Simulation summary

r²SCAN + spin-orbit coupling + Boltzmann transport gives W (Im3̄m) a phonon-limited electrical resistivity at 295 K of 5.35 μΩ cm, a phonon-limited electrical resistivity at 373 K of 6.93 μΩ cm and a phonon-limited electrical resistivity at 673 K of 13.0 μΩ cm.
PBEsol gives a hydrogen interstitial (Hᵢ) in CuAl intermetallic (C2/m) (beta = 125°) (remark: not checked against measurements) a formation energy above that of the most favorable H site, at the Cu-rich extreme where the formation energy of a native defect falls to zero of 0.00 eV, a formation energy above that of the most favorable H site, at the Al-rich extreme where the formation energy of a native defect falls to zero of 0.16 eV and an E_f − E_f,min for H sites at mid-range chemical potentials of 0.00 eV.
ωB97M-V//ωB97X-D3(BJ) gives gaseous C6H5Br (name: bromobenzene) a vertical ionization energy of 9.03 eV and an adiabatic IE of 8.84 eV.
transition-state theory on rev-vdW-DF2//r²SCAN+rVV10 gives WCl5 adsorbed on a full inhibitor layer of acetylacetone (enol) (bound by Hacac → C5H7O2* + ½ H2; 3.4 per nm²), less one molecule per cell, on clean TiN(100) (1.78 nm² supercell) (remark: not checked against measurements; with estimated vibrations) a kB T² d ln k_des/dT for molecular desorption at 400 °C of 2.20 eV, a log10[k_des,mol (s⁻¹)] at 250 °C of -1.7, a log10[k_des,mol (s⁻¹)] at 400 °C of 3.1 and a log10[k_des,mol (s⁻¹)] at 550 °C of 6.1.
HSE06-D3(BJ) on r²SCAN+rVV10 geometries predicts that a 5-layer stack of WSe2 in AbA CaC BcB AbA BaB stacking (stacking notation starts at the bottom, capitals mark anions) (remark: not checked against measurements) has a dipole potential step (upper vacuum relative to lower vacuum) of 136.8 mV and an out-of-plane 2D polarization (positive upward) of 1.211 pC/m.
RPBE//rev-vdW-DF2 gives *SiFI₂ → *SiI₂ + *F on C54-TiSi₂(111) (Si-terminated) an energy barrier for the surface reaction from the adsorbed initial state of 0.51 eV.
transition-state theory on ωB97M-V//r²SCAN+rVV10 predicts that the reaction [C2H3O2]* + HfCp(OMe)3 → OMe* + [C2H3O2]Hf(C5H5)(OMe)2 (HfCp(OMe)3 = (cyclopentadienyl)trimethoxohafnium) at a full inhibitor layer of acetic acid (bound by AcOH + NH2* → C2H3O2* + NH3; 4.3 per nm²) on a-Si₃N₄ with 4.3 NH₂/nm² and 4.3 NH/nm² (1.16 nm² surface unit cell, gas-phase pressure of 10 Pa) (remark: not checked against measurements; a higher saddle may lie on the way; from a constrained structure, not a true saddle; its edge-sharing tetrahedra may be unusually reactive; one patch of a glass that a learned potential made; the slab has a lower form; with estimated vibrations) has a log10(k/s⁻¹) from the adsorbed state at 250 °C of 0.1.
ωB97M-V//ωB97X-D3(BJ) predicts that the gas-phase dissociation Si(OMe)2(OtBu)⁺ → Si(OMe)2⁺ + OtBu (remark: not checked against measurements) has a dissociation energy D_0 of 5.62 eV.
rev-vdW-DF2//r²SCAN+rVV10 predicts that the reaction O-H* + O-Zr(NEtMe)3* → (O)2Zr(NEtMe)2* + HNEtMe (later ligand exchange; following O-H* + Zr(NEtMe)4 → O-Zr(NEtMe)3* + HNEtMe; the grafted Zr is bonded to one O and one OH of the surface) on amorphous InGaZnO4 with 6.9 OH per nm² (1.16 nm² cell) (remark: not checked against measurements; one patch of a glass that a learned potential made) has a best-site reaction energy, products separated of 0.33 eV.
r²SCAN+rVV10//rev-vdW-DF2 gives Si-terminated TiSi(210) (lattice parameters b < c < a) covered with atomic fluorine (surface cell area 0.97 nm²) (remark: not checked against measurements; the surface itself rearranges) a mean energy of formation per adsorbate from F₂(g) at 16.4 per nm² of -3.95 eV.
B3LYP-D4/C-PCM gives the first intermediate in the aqueous cleavage of the Si-N bond of Si(OH)3-NHSi(OH)3 (a cluster model of silicon nitride) by F⁻ (3 further explicit waters, etchant at 1 mol/L, associative path; at this point: adduct) a Si–N distance to the leaving group of 1.745 Å, an interatomic distance between Si and F in the new bond of 1.812 Å and an angle θ between the newly formed bond and the bond to the leaving group (LG) of 88 degrees.
transition-state theory on ωB97M-V//r²SCAN+rVV10 predicts that the reaction [C5H15N2Si]* + Ru(tmm)(CO)3 → [C5H15N2Si]Ru(tmm)(CO)2* + CO (Ru(tmm)(CO)3 = tricarbonyl(trimethylenemethane)ruthenium) at a full inhibitor layer of tris(dimethylamino)(methyl)silane (bound by SiMe(NMe2)3 + H* → SiC5H15N2* + C2H7N; 1.4 per nm²) on amorphous SiO₂ surface bearing 4.1 OH groups per nm² (1.45 nm² surface unit cell, gas-phase pressure of 10 Pa) (remark: not checked against measurements; an unconfirmed saddle; one patch of a glass that a learned potential made; the slab has a lower form; with estimated vibrations) has a log10(k/s⁻¹) from the adsorbed state at 250 °C of -6.2.
ωB97X-D3(BJ) gives the gas-phase reaction MoCl5 + Si(NH2)3 → MoCl4 + SiCl(NH2)3 (second reactant: a molecular model of a K centre, which is a threefold Si with an unpaired electron; surface modeled: silicon nitride) a Mo–Cl bond distance (reacting bond, first reactant) of 2.28 Å, a Mayer bond order (MBO) of the reactive Mo–Cl bond in the first reactant of 1.13 and a Mo Hirshfeld charge (first reactant) of 0.65 e.
HSE06 on r²SCAN+rVV10 geometries gives NaCl-type GaN with 8.33% Zn and 4.17% Nb substitution on the cation sublattice (cell and ions relaxed to zero stress, single Ga₄₂Zn₄Nb₂N₄₈ SQS cell) (remark: the same calculation in r2SCAN+rVV10 missed its lab check) a total energy relative to the wurtzite structure of 853.6 meV per formula unit.
LDA + Landauer transport gives Mn at the (101̄1)[12̄10] symmetric tilt grain boundary in hcp Ru (substitutional at Ru site, 1.52 solute atoms/nm²) (remark: the same calculation in r2SCAN missed its lab check on pure metals' clean boundaries; the functionals differ widely on the added resistance; what a magnetic solute adds depends strongly on the functional; the functionals differ on the solute's moment; may not be converged; its magnetic state is unsure) a spin-up resistance-area product of 0.568 fΩ m² and a specific resistance of the spin-down channel of 0.568 fΩ m².
B3LYP-D4/C-PCM with no outer waters gives the [WO₂F₄]²⁻ anion in water (oct., spin mult. 1) an E_ZPE of 35.2 kJ/mol and a number of atoms coordinated to W of 6.
r²SCAN predicts that a freestanding 0.62-nm-thick (001)-oriented thin film of Ru₂Si (ruthenium silicide) (Pnma) (10-atomic-layer slab, Si-terminated on both sides, unrelaxed spacing of 0.24 Å to the subsurface Ru layer) (remark: not checked against measurements) has an energy ΔE above the bulk crystal at T = 0 K with diamond-phase Si as the reservoir for atoms in excess of stoichiometry of 0.501 eV/atom and an excess energy normalized by nominal surface area (T = 0 K, extra atoms referred to diamond-phase Si) of 1.90 J/m^2.
HSE06 gives a platinum interstitial (Ptᵢ) in zincblende SiGe (ordered alloy, lowest-energy configuration along the migration path) (remark: not checked against measurements) a defect relaxation volume for q = 0 of 15.0 Å³.
RPBE ΔSCF on r²SCAN+rVV10 geometries gives a surface Ir atom (bonded to 9 Ir, and to O of the adsorbate; 0.1 Å above the adsorbate-free surface's top heavy atom) beside intact adsorbed MoO2Cl2 on uncovered (111) face of iridium (at a coverage of 0.98/nm²) (remark: its lab check passed, but had no case like this; partly dissociated, with a bond stretched by over 18%; at best metastable, as a reacted form is lower) an Ir 4f7/2 core-electron binding energy (CEBE) from EF on a scale anchored to one measured line of 60.76 eV and an Ir 4f7/2 core-level shift with respect to the substrate line of -0.05 eV.
r²SCAN+rVV10//rev-vdW-DF2 predicts that the fragmentation of a C6 chain adsorbed on Mo(110) into 2 surface-bound CCC species (chain-C6: a chain of bare carbon atoms) (remark: the same calculation in rev-vdW-DF2 missed its lab check) has an energy barrier for the surface reaction from the adsorbed initial state of 1.45 eV.
PBEsol predicts that wz-AlN with a cation-site Sb concentration of 16.7% (cell and ions relaxed to zero stress, single Al₄₀Sb₈N₄₈ SQS cell) (remark: not checked against measurements) has a unit-cell parameter a of 3.193 Å and a unit-cell edge c of 5.140 Å.
r²SCAN predicts that the V_C–F complex in TaC (tantalum carbide) (Fm3̄m) (F coordinated by 6 Ta and 12 C) has a closest F-Ta contact of 2.45 Å, a closest F-C contact of 3.14 Å and an off-centre distance of fluorine from the closest ideal carbon site (vacated) of 0.00 Å.
r²SCAN gives a Ga atom (with a share of the trapped electrons; neighbours O at 1.86, 1.88 and 1.89 Å; nearest metal Ga at 2.56 Å; 1.65 Å from the defect) at an O vacancy (charge 0; the missing O was bonded to 4 Ga; nearest metals Ga at 1.3 Å, Ga at 1.6 Å, Ga at 2.3 Å, Ga at 2.3 Å and Ga at 3.4 Å) in amorphous indium gallium oxide with an atomic In:Ga ratio of 1:5 (remark: such values missed their lab check; a learned potential made the glass) a ⁷¹Ga quadrupole coupling C_Q (eQV_zz/h) of 9.2 MHz and an asymmetry parameter of the nuclear quadrupole interaction of 0.30.
rev-vdW-DF2 predicts that the band of the rock of CH3 bonded to N (mixed with the rock of CH3 bonded to C; the higher in wavenumber of 2 such; 3 modes per cell) at the reacting site after the step O-H* + Hf(NEtMe)4 → O-Hf(NEtMe)3* + HNEtMe on Si(100)-(2×1), with one OH and one H on each dimer, and every OH on the same side of the row (1.2 nm² cell) (remark: the product may have lower forms) has an intensity-weighted mean harmonic frequency of 1210 cm⁻¹.
r²SCAN predicts that the zinc-blende phase of Al₀.₆₇Sc₀.₃₃N in which calcium substitution for 18.8% of the cations is compensated by vacancies on 6.25% of the nitrogen sublattice (cell and ions relaxed to zero stress, single Al₂₃Sc₁₆Ca₉N₄₅ SQS cell) (remark: not checked against measurements) has a unit-cell parameter a of 4.690 Å.
harmonic transition-state theory on RPBE//rev-vdW-DF2 gives the reaction SiCH3* + H* → CH4* + Si* on Si-terminated PtSi(011) (axes b < a < c) a log10 of the forward rate coefficient in s⁻¹ per surface site at 200 °C, for unit coverages of the reactants of -8.7, a log10 of the forward rate coefficient in s⁻¹ per surface site at 300 °C, for unit coverages of the reactants of -4.9, a log10 of the forward rate coefficient in s⁻¹ per surface site at 400 °C, for unit coverages of the reactants of -2.3 and a log10 of the site-normalized backward rate constant in s⁻¹ at unit coverages, 300 °C of -2.4.
rev-vdW-DF2 predicts that adsorbed WCl₆ on clean RuAl(110) (coverage 1.00 per nm², reacted: split into WCl4 (on Al and Ru) and 2 × Cl (on Al and Ru), 2 W-Cl bonds opened) (remark: the same calculation in r2SCAN+rVV10 missed its lab check; other products may be lower) has a reaction energy for chemisorption from the gas, with reaction at the surface (negative = exothermic) of -5.71 eV.
r²SCAN+rVV10 gives the reaction Si-O + HCl → Si-Cl + H-O of one molecule with one Si-O bond in amorphous SiO₂ (OH/Si = 1/6, modeled as Si₃₆O₇₅H₆) (site selected as typical, Si–O distance 1.6 Å, first shell of 4 O for the attacked Si and 2 Si for the leaving O, Si–O–Si = 150°) (remark: barely checked against measurements; the glass is a bond-switching model; probably about 0.2 eV too low, to judge by coupled cluster on molecules) a relative TS energy ΔETS (w.r.t. the gas-phase reactant and guest-free glass) of 1.65 eV and an Ea (from the molecule's lowest state next to the bond) of 2.08 eV.
ωB97M-V//ωB97X-D3(BJ) predicts that gaseous MoCl4(NCMe)⁻ (quartet, anion of: (acetonitrile)tetrachloromolybdenum) (remark: the doublet is spin-contaminated, so the true gap may differ much) has an electronic energy difference E(doublet) − E(quartet) of 0.51 eV.
r²SCAN gives an In atom (neighbours O at 2.06, 2.07, 2.11 and 2.20 Å; nearest metal Zn at 3.11 Å; 2.26 Å from the defect) at an O vacancy (charge +1; the missing O was bonded to 2 In and 1 Ga; nearest metals In at 1.6 Å, In at 2.3 Å, Ga at 2.8 Å, Zn at 3.3 Å and Ga at 3.4 Å) in amorphous indium gallium zinc oxide with an atomic ratio of In:Ga:Zn = 1:3:2 (remark: a learned potential made the glass; this form is never the stable one in HSE06) a s contribution to the local spin moment in the PAW sphere of 0.015 electrons, a p contribution to the atom's net spin in its projector augmented-wave (PAW) sphere of 0.026 electrons and an on-site d spin population (PAW sphere) of 0.009 electrons.
ωB97X-D3(BJ) gives gaseous AlMe(NHtBu)⁺ (singlet, cation of: (tert-butylamido)(methyl)aluminium) a centre-to-ligand Al–C distance of 1.904 Å, an Al–N distance of 1.722 Å and an angle subtended at Al by C and N of 166 degrees.
PBEsol + defect scattering theory predicts that silicon-site copper (Cu_Si) in VSi₂ (vanadium silicide) (P6₂22) (remark: not checked against measurements; only the initial slope, as a whole at.% may add far less) has a Δρ0,avg/c in the dilute limit of 33.8 μΩ cm per at.%.